Simulation summary

Q: What does DFT (r2SCAN) give for Ge48Se47Te5 glass (remark: a learned potential made the glass)?
A: The static dielectric constant is 20.4.

Q: What does DFT (r2SCAN) give for As30Ge18Te52 glass (remark: a learned potential made the glass)?
A: The static dielectric constant is 19.9.

Q: What does DFT (r2SCAN) give for As7S31Sb40Se22 glass (remark: a learned potential made the glass)?
A: The static dielectric constant is 21.7.

Task: estimate the DFT (r2SCAN) result for amorphous Si37As6Te57 (remark: a learned potential made the glass).
Answer: static dielectric constant 11.4

Q: What does DFT (r2SCAN) give for Ta0.78Si0.22O2.39 glass (remark: a learned potential made the glass)?
A: The static dielectric constant is 14.6.

Q: What does DFT (r2SCAN) give for Si0.54K0.3P0.16O1.63 glass (remark: a learned potential made the glass)?
A: The static dielectric constant is 5.56.

Q: What does DFT (r2SCAN) give for SiBOxNy glass (Si:B = 86:14, O:N = 14:86) (remark: a learned potential made the glass)?
A: The static dielectric constant is 7.74.

Task: estimate the DFT (r2SCAN) result for La0.5Pb0.39Hf0.11O1.36 glass (remark: a learned potential made the glass).
Answer: static dielectric constant 21.0

Q: What does DFT (r2SCAN) give for Ti0.39Hf0.31Zr0.19Nb0.11O2.055 glass (remark: a learned potential made the glass)?
A: The static dielectric constant is 22.2.

Task: estimate the DFT (r2SCAN) result for Si0.76Zr0.24O2 glass (remark: a learned potential made the glass).
Answer: static dielectric constant 6.12

Q: What does DFT (r2SCAN) give for Nb0.5Hf0.25La0.25O2.125 glass (remark: a learned potential made the glass)?
A: The static dielectric constant is 23.3.

Task: estimate the DFT (r2SCAN) result for SiAlOxNy glass (Si:Al = 89:11, O:N = 65:35) (remark: a learned potential made the glass).
Answer: static dielectric constant 5.68

Q: What does DFT (r2SCAN) give for Zr0.5Nb0.4Bi0.1O2.15 glass (remark: a learned potential made the glass)?
A: The static dielectric constant is 22.7.

Q: What does DFT (r2SCAN) give for Ta0.5Ti0.3Nb0.2O2.35 glass (remark: a learned potential made the glass)?
A: The static dielectric constant is 20.7.

Task: estimate the DFT (r2SCAN) result for SiYAlOxNy glass (Si:Y:Al = 44:35:21, O:N = 80:20) (remark: a learned potential made the glass).
Answer: static dielectric constant 11.7

Q: What does DFT (r2SCAN) give for amorphous Hf55Lu45 oxynitride with 50% N (remark: a learned potential made the glass)?
A: The static dielectric constant is 20.6.

Task: estimate the DFT (r2SCAN) result for As26Ge18S56 glass (remark: a learned potential made the glass).
Answer: static dielectric constant 7.90

Q: What does DFT (r2SCAN) give for B0.58Na0.18Si0.18Zn0.06O1.38 glass (remark: a learned potential made the glass)?
A: The static dielectric constant is 5.16.

Q: What does DFT (r2SCAN) give for Nb0.5La0.27Al0.23O2 glass (remark: a learned potential made the glass)?
A: The static dielectric constant is 18.0.

Task: estimate the DFT (r2SCAN) result for amorphous Ta54La30Nb16 oxide (remark: a learned potential made the glass).
Answer: static dielectric constant 21.5

Q: What does DFT (r2SCAN) give for SiAlBOxNy glass (Si:Al:B = 70:18:12, O:N = 75:25) (remark: a learned potential made the glass)?
A: The static dielectric constant is 5.23.

Task: estimate the DFT (r2SCAN) result for In0.69Zn0.17Ga0.14O1.42 glass (remark: a learned potential made the glass).
Answer: static dielectric constant 14.6

Task: estimate the DFT (r2SCAN) result for Te0.75Si0.25 glass (remark: a learned potential made the glass).
Answer: static dielectric constant 14.7

Q: What does DFT (r2SCAN) give for B0.38Si0.32Al0.3O1.66 glass (remark: a learned potential made the glass)?
A: The static dielectric constant is 4.65.

Q: What does DFT (r2SCAN) give for amorphous Ge31Si19Te36S14 (remark: a learned potential made the glass)?
A: The static dielectric constant is 17.5.

Q: What does DFT (r2SCAN) give for Ga10Ge18Sb15Te57 glass (remark: a learned potential made the glass)?
A: The static dielectric constant is 27.7.

Task: estimate the DFT (r2SCAN) result for Si0.5Al0.35Y0.15O1.75 glass (remark: a learned potential made the glass).
Answer: static dielectric constant 6.90

Task: estimate the DFT (r2SCAN) result for Ge21Si40Te39 glass (remark: a learned potential made the glass).
Answer: static dielectric constant 16.5

Task: estimate the DFT (r2SCAN) result for La0.5Ti0.31Nb0.19O1.845 glass (remark: a learned potential made the glass).
Answer: static dielectric constant 23.6

Q: What does DFT (r2SCAN) give for amorphous Hf67Lu33 oxynitride with 34% N (remark: a learned potential made the glass)?
A: The static dielectric constant is 21.6.

Q: What does DFT (r2SCAN) give for SiCaOxNy glass (Si:Ca = 69:31, O:N = 55:45) (remark: a learned potential made the glass)?
A: The static dielectric constant is 9.42.

Task: estimate the DFT (r2SCAN) result for S0.5Sb0.4Te0.1 glass (remark: a learned potential made the glass).
Answer: static dielectric constant 27.0